First-principles data

Compound; Symmetry; expt.; Theory; Result
ZrSiO4; Fmmm, orthorhombic; ZrSiO4 (zircon, I41/amd): density = 4.68 g/cm³ (theoretical density); PBE; "D_calc 2.094 g/cm³; mean nearest-neighbour (NN) spacing 1.736 angstrom; cell parameter a 5.588 angstrom; unit cell dimension b 13.64 angstrom; lattice constant c 15.26 angstrom; average distance from the Zr site to its 4 nearest neighbors 1.953 angstrom"
InB3N2As2; Pmm2; -; rev-vdW-DF2; "D_calc 4.618 g/cm³; mean nearest-neighbour (NN) spacing 1.671 angstrom; cell parameter a 3.290 angstrom; unit cell dimension b 6.123 angstrom; lattice constant c 5.803 angstrom; average distance from the In site to its 2 nearest neighbors 1.978 angstrom"
YGa2; P6/mmm, hexagonal; -; PBEsol; "D_calc 6.257 g/cm³; mean nearest-neighbour (NN) spacing 2.649 angstrom"
wurtzite GaSb; P63mc; GaSb (zincblende, F-43m): density = 5.62 g/cm³; PBE; "D_calc 5.300 g/cm³; mean nearest-neighbour (NN) spacing 2.688 angstrom; cell parameter a 4.381 angstrom; lattice constant c 7.220 angstrom; average distance from the Ga site to its 4 nearest neighbors 2.691 angstrom"